Simulation summary

amorphous InGaZnO4 (cooled at 3 K/ps), In atom (bonded to 6 O; 3.74 Å from the defect) at interstitial H (charge -1; as a hydroxyl; nearest metals Ga at 2.5 Å, Zn at 2.5 Å, In at 2.6 Å, In at 2.6 Å and Zn at 3.3 Å) by r²SCAN (remark: not checked against measurements; a learned potential made the glass; it may ionize in a larger cell; metals trap two of the electrons, and in HSE06 such forms are almost never as stable as charge +1; without the cell's charged background, about 0.2 eV higher per unit of positive charge; with the core hole its sign may differ) => initial-state indium 1s core-electron binding energy minus its mean value in the film without defects 0.03 eV, initial-state chemical shift of the In 1s XPS binding energy from the same atom's defect-free value -0.07 eV
reaction SiH2I2* → SiHI2* + H* on Si-terminated CoSi2(111) precovered with 4.0 (Cp) per nm², in-plane cell area 1.49 nm² by harmonic transition-state theory on optB88-vdW//rev-vdW-DF2 (remark: the same calculation in rev-vdW-DF2 missed its lab check on clean surfaces' barriers) => log10 k_fwd (s⁻¹) at 200 °C 3.3, log10 k_fwd (s⁻¹) at 300 °C 5.0, log10 k_fwd (s⁻¹) at 400 °C 6.2, log₁₀ of the reaction probability per gas-surface collision at 300 °C, without blocking by the layer -5.7